First-principles data

According to LAK on r²SCAN geometries, an O atom (bonded to 2 In and 1 Zn; 2.83 Å from the defect) at interstitial H (charge +1; as a hydroxyl; nearest metals In at 2.5 Å, Ga at 2.6 Å, Zn at 2.6 Å, In at 2.6 Å and In at 2.7 Å) in amorphous In-Ga-Zn oxide (In:Ga:Zn = 3:1:1) (remark: such values missed their lab check; a learned potential made the glass) has a quadrupole coupling C_Q of ¹⁷O of 3.78 MHz.